| compound | space group | method | result |
|---|---|---|---|
| monoclinic Tl2SeO3 | Cm | r²SCAN+rVV10 | lowest zone-center optical phonon frequency 31 cm⁻¹; highest Γ-point phonon frequency including LO–TO splitting 809 cm⁻¹; smallest principal static dielectric constant 15.66 |
| monoclinic AgSb2Se3Cl | C2/m | r²SCAN+rVV10 | lowest zone-center optical phonon frequency 21 cm⁻¹; highest Γ-point phonon frequency including LO–TO splitting 225 cm⁻¹ |
| zincite (ZnO) | - | r²SCAN+rVV10 | lowest zone-center optical phonon frequency 90 cm⁻¹; highest Γ-point phonon frequency including LO–TO splitting 573 cm⁻¹; mean polar phonon frequency 397 cm⁻¹ |
| NaSiBO4 | P63 | r²SCAN+rVV10 | lowest zone-center optical phonon frequency 74 cm⁻¹; highest Γ-point phonon frequency including LO–TO splitting 1182 cm⁻¹ |
| rhombohedral Mg9Se8Br2 | R-3m | r²SCAN+rVV10 | lowest zone-center optical phonon frequency 22 cm⁻¹; highest Γ-point phonon frequency including LO–TO splitting 337 cm⁻¹; smallest principal static dielectric constant 9.91 |
| Li2B4O7 | I41cd | r²SCAN+rVV10 | lowest zone-center optical phonon frequency 107 cm⁻¹; highest Γ-point phonon frequency including LO–TO splitting 1512 cm⁻¹ |
| orthorhombic Ba3HBr5 | Amm2 | r²SCAN+rVV10 | lowest zone-center optical phonon frequency 37 cm⁻¹; highest Γ-point phonon frequency including LO–TO splitting 731 cm⁻¹; mean polar phonon frequency 56 cm⁻¹ |
| trigonal kalsilite (AlKSiO4) | - | r²SCAN+rVV10 | lowest zone-center optical phonon frequency -17 cm⁻¹; highest Γ-point phonon frequency including LO–TO splitting 1137 cm⁻¹ |
| Sn2SiS4 | P21 | r²SCAN+rVV10 | lowest zone-center optical phonon frequency 29 cm⁻¹; highest Γ-point phonon frequency including LO–TO splitting 559 cm⁻¹ |
| orthorhombic NbTa2 | Cmme | PBE | lowest zone-center optical phonon frequency 42 cm⁻¹; maximum phonon frequency ω_max at the Gamma point (no NAC) 158 cm⁻¹ |
| Zn3B7O13Cl boracite | - | r²SCAN+rVV10 | lowest zone-center optical phonon frequency 89 cm⁻¹; highest Γ-point phonon frequency including LO–TO splitting 1418 cm⁻¹ |
| HgPdPt3S5 | C2 | r²SCAN+rVV10 | lowest zone-center optical phonon frequency 26 cm⁻¹; highest Γ-point phonon frequency including LO–TO splitting 457 cm⁻¹ |